DFT results

Q: What does r²SCAN+rVV10 give for cubic zirconia(111) (distorted by relaxation) on face-centered cubic rhodium(111) (remark: an idealized interface; this method failed its lab check)?
A: The high-frequency (clamped-ion) inverse interface capacitance is -0.2 m²/F and the clamped-ion EOT penalty is -0.1 Å.

Q: What does r²SCAN give for PdSi on AlN(0001)?
A: The interface energy E_int is 1.68 J/m².

Q: What does r²SCAN+rVV10 with HSE06 band edges give for Pnnm PtO2(110) on Fm-3m BaTe(100)?
A: The valence-band edge of PtO2 above that of BaTe is -0.08 eV and the conduction-band edge of PtO2 above that of BaTe is -0.01 eV.

Task: estimate the r²SCAN+rVV10 result for cubic yttrium oxide (110) on tetragonal Si3Ge(112) [diamond structure (110)].
Answer: ideal work of separation 2.01 J/m², shortest nearest-neighbor distance across the interface 1.70 Å and dipole potential step across the interface -3.38 eV

Q: What does dielectric-dependent PBE0 give for amorphous Lu1O1.29N0.14 on GaN (remark: a learned potential made the glass)?
A: The computed band gap of the dielectric is 4.174 eV.

Task: estimate the r²SCAN result for Cd2SeTe(110) with a purple plague overlayer.
Answer: interface energy E_int 0.65 J/m²

Task: estimate the r²SCAN result for Si(001)/HfSi2(010) heterointerface with Sb atoms occupying Si sites (sheet concentration of 0.42×10¹⁴ atoms/cm²) (remark: the contact is strongly strained; an idealized interface; this method failed its lab check).
Answer: energy change on moving the impurity from bulk silicon to the interface -0.78 eV and segregation energy E_seg from the HfSi2 interior 0.03 eV

Q: What does HSE06 give for boron occupying Ge or Si lattice sites at the interface of Si0.5Ge0.5 on (001)-oriented silicon (sheet concentration of 1.69×10¹⁴ atoms/cm²) (remark: the alloy is an ordered stand-in)?
A: The energy change on moving the impurity from bulk silicon to the interface is -0.19 eV, the segregation energy E_seg from the Si0.5Ge0.5 interior is 0.07 eV and the solute partitioning energy from silicon into Si0.5Ge0.5 is -0.26 eV.

Q: What does HSE06+SOC give for the junction between GaAs1−xSbx (x = 0.5625) and InxGa1−xAs (x = 0.4375) on InP(001)?
A: The conduction-band edge of In0.4375Ga0.5625As above that of GaAs0.4375Sb0.5625 is -0.482 eV, the valence-band edge of GaAs0.4375Sb0.5625 above that of In0.4375Ga0.5625As is 0.417 eV, the computed bandgap of GaAs0.4375Sb0.5625 is 0.693 eV and the computed bandgap of In0.4375Ga0.5625As is 0.627 eV.

Q: What does r²SCAN+rVV10 give for P63/mmc C(0001) on Fm-3m ZrO2(111)?
A: The shortest nearest-neighbor distance across the interface is 3.07 Å and the dipole potential step across the interface is -0.25 eV.

Task: estimate the r²SCAN result for gallium nitride (000-1) with a tungsten digermanide overlayer.
Answer: interface energy E_int 1.67 J/m²

Task: estimate the r²SCAN+rVV10 with HSE06 band edges result for γ-Li3PO4(101)/orthorhombic AlInN2(010) [wurtzite (10-10)].
Answer: valence-band edge of Li3PO4 above that of AlInN2 -2.50 eV and conduction-band edge of Li3PO4 above that of AlInN2 2.95 eV